Computed values

first transition state in the aqueous cleavage of the Si-B bond of Si(OH)3-BH3⁻ (a cluster model of boron-doped silicon) by OH⁻, 3 further explicit waters, etchant at 1 mol/L, dissociative path; at this point: Si-B breaks and 2 H transfers / ωB97M-V/SMD//B3LYP-D4 (remark: continuum solvation is poor at so high a charge) / Si-B Wiberg bond order (bond to the leaving group) 0.58 / intrinsic atomic orbital charge on the central Si 1.71 e / intrinsic atomic orbital charge on the leaving B -0.75 e
the first transition state in the aqueous cleavage of the Si-B bond of SiH2(OH)-BH3⁻ (a cluster model of boron-doped silicon) by F⁻, 3 further explicit waters, etchant at 1 mol/L, direct path with no adduct; at this point: H transfer / ωB97M-V/SMD//B3LYP-D4 (remark: continuum solvation is poor at so high a charge) / Si-B Wiberg bond order (bond to the leaving group) 0.91 / intrinsic atomic orbital charge on the central Si 1.00 e / intrinsic atomic orbital charge on the leaving B -0.63 e